Computed values

1. Cr2AlC MAX phase (space group P63/mmc), (20-23) surface: r²SCAN surface energy 2.16 J/m2
2. orthorhombic perovskite GaYO3: HSE06, on the structure from r²SCAN electronic permittivity in HSE06 4.01
3. Mo3CsSe3 (space group P63/m, No. 176): r²SCAN+rVV10, with independent particles film's extinction coefficient k at 193 nm 1.90, film's refractive index n at 193 nm 1.61
4. Ba4P2O (space group P21/c, No. 14): r²SCAN bulk modulus 41 GPa
5. In2Cu2TeS3 (space group C2, No. 5): perturbation theory (r²SCAN) electronic permittivity, as AMSET was given it 10.1
6. AlCuTa (space group Amm2, No. 38): r²SCAN shear modulus 112 GPa, Young's modulus 280 GPa
7. MAX-phase InZr2N: r²SCAN shear modulus 86 GPa, Young's modulus 215 GPa
8. Cs2GeF6 (space group Fm-3m, No. 225): QSGW with the vertex band gap by QSGW with the vertex 12.52 eV, least direct gap by QSGW with the vertex 12.52 eV